We ran LDA on a sheet of Bi3Sb3Se3Te2S4 (remark: doubtful: it includes the strain energy of another functional's geometry) and found that its alloy formation energy referenced to the corresponding BiSbSeTe₂ and BiSbSeS₂ sheets is 0.060 meV atom⁻¹.